Calculated properties

Task: estimate the r2SCAN+rVV10 result for wurtzite AlN with Hf on 8.33% of the cation sites and C on 8.33% of the anion sites (stress-free, one quasi-random Al44Hf4C4N44 cell, lowest unconstrained path found for polarization reversal in 48 formula units).
Answer: transition-state cell volume normalized per cation site 21.93 Å³, axial ratio c/a at the transition state 1.572 and computed Eg (at the transition state) 3.48 eV